At the CCSD(T)//PBE0-D3(BJ) level, the gas-phase reaction AsH → As + H shows a bond dissociation enthalpy at 298 K of 265.5 kJ mol⁻¹.
According to ωB97M(2)//PBE0-D3(BJ), the gas-phase reaction NbBr3 → NbBr2 + Br (remark: not checked against measurements) has a bond dissociation enthalpy at 298 K of 353.0 kJ mol⁻¹.
According to ωB97M-V//PBE0-D3(BJ), the gas-phase reaction Ni(tfac)2 → Ni(tfac) + tfac (tfac: trifluoroacetylacetonato) (remark: not checked against measurements; spin-contaminated; a ground state's spin is unsure) has a bond dissociation enthalpy at 298 K of 365.6 kJ mol⁻¹, a Gibbs free energy of reaction at 298 K and 1 bar of 296 kJ mol⁻¹, a Gibbs free energy of reaction at 500 K and 1 bar of 246 kJ mol⁻¹ and a Gibbs free energy of reaction at 700 K and 1 bar of 196 kJ mol⁻¹.
According to PBE0-D3(BJ), the gas-phase reaction Sr(NMe2)2 → Sr(NMe2) + NMe2 (remark: not checked against measurements) has a bond dissociation enthalpy at 298 K of 233.4 kJ mol⁻¹ and a ΔS_rxn at 298 K and 1 bar of 172 J/(mol K).
At the r2SCAN-D4//PBE0-D3(BJ) level, the gas-phase reaction BMe2(OMe) → BMe2 + OMe (remark: not checked against measurements) shows a bond dissociation enthalpy at 298 K of 532.3 kJ mol⁻¹.
According to r2SCAN-D4//PBE0-D3(BJ), the gas-phase reaction GaF3(OH2) → GaF3 + H2O (remark: this method missed its lab check) has a bond dissociation enthalpy at 298 K of 105.9 kJ mol⁻¹.
According to r2SCAN-D4//PBE0-D3(BJ), the gas-phase reaction Ni(mmp)2 → Ni(mmp) + mmp (mmp: 1-methoxy-2-methyl-2-propoxo) (remark: not checked against measurements) has a bond dissociation enthalpy at 298 K of 417.2 kJ mol⁻¹.
According to r2SCAN-D4//PBE0-D3(BJ), the gas-phase reaction GeF4(NHMe2) → GeF4 + HNMe2 (remark: not checked against measurements) has a bond dissociation enthalpy at 298 K of 98.8 kJ mol⁻¹.